Simulation summary

1. the aqueous cleavage of the Si-O bond of Si(OSiH3)2(OH)-OH (a cluster model of SiO2) by H2PO4⁻, 3 further explicit waters, etchant at 1 mol/L, associative path: ωB97M-V/SMD//B3LYP-D4 (remark: this method missed its lab check) in vacuo electronic energy contribution to the free energy of activation at 25 °C -138.6 kJ/mol, implicit-solvent correction to the activation free energy at 25 °C 122.5 kJ/mol, ZPE correction to the activation free energy at 25 °C 2.8 kJ/mol, ΔH_therm contribution to ΔG‡(25 °C) -2.7 kJ/mol, entropic component of the activation free energy (−TΔS, 25 °C) 63.0 kJ/mol
2. interfacial As dangling bond backed by three Ga, with H added, in HfO2/GaAs(110), 1.1 Å into GaAs from interface 2, the lower-side (110) GaAs–HfO2 interface: HSE06 (remark: one site in one model; its depth differs with its charge) net spin moment of the cell at charge -2 0.00 Bohr magnetons
3. a-SiO2 with OH:Si = 1:6 (Si36O75H6 cell), reaction Si-O + H2S → Si-SH + H-O of one molecule with one Si-O bond, product of attack on Si with 4 O ligands, at one bond of length 1.61 Å selected for a low TS, leaving O attached to 2 Si at 140° relative to the bond: r2SCAN+rVV10 (remark: the glass is a bond-switching model) net Bader charge of the silicon atom under attack 3.12 e, net Bader charge on the departing O -1.46 e, Bader charge of the molecule-derived S -0.68 e, partial charge (Bader) on the transferred H 0.64 e
4. the transition state of the gas-phase protolysis RhCp(CO)2 + PH3 → Rh(PH2)(CO)2 + CpH, singlet path: ωB97X-D3(BJ) Rh···C separation in the bond undergoing cleavage 2.33 Å, Mayer bond order of the breaking Rh–C bond 0.59, H···P separation in the bond undergoing cleavage 1.72 Å, Mayer bond order of the breaking H–P bond 0.46, r_Rh–P (forming bond) 2.31 Å, Mayer bond order between the bond-forming Rh and P atoms 0.75